DFT results

Crystal  Symmetry  Theory  Result
WMo₂Tc₃Al  P4/mmm, No. 123  the Boltzmann equation for a metal (on r2SCAN's electron-phonon coupling, with PBEsol's spin-orbit correction)  mean free path of electrons at 300 K in r2SCAN, with any correction for spin-orbit coupling 17.2 nm; phonon-limited resistivity at 300 K in r2SCAN, with any correction for spin-orbit coupling 20.77 μΩ cm; resistivity at 300 K of a square wire 8 nm wide in r2SCAN, with any correction for spin-orbit coupling 29.3 μΩ cm; Drude lifetime of the electrons at 300 K in r2SCAN, with any correction for spin-orbit coupling 18.5 fs; ratio of the highest to the lowest resistivity by direction 7.71; phonon-limited resistivity at 300 K along the best direction 14.74 μΩ cm
Sc3HfN4  Cmmm  the Boltzmann equation for a metal (on r2SCAN's electron-phonon coupling, with PBEsol's spin-orbit correction)  mean free path of electrons at 300 K in r2SCAN, with any correction for spin-orbit coupling 17.1 nm; phonon-limited resistivity at 300 K 10.18 μΩ cm; resistivity at 300 K of a square wire 8 nm wide in r2SCAN, with any correction for spin-orbit coupling 24.9 μΩ cm; Drude lifetime of the electrons at 300 K in r2SCAN, with any correction for spin-orbit coupling 18.0 fs; ratio of the highest to the lowest resistivity by direction in r2SCAN, with any correction for spin-orbit coupling 1.03; phonon-limited resistivity at 300 K along the best direction in r2SCAN, with any correction for spin-orbit coupling 10.08 μΩ cm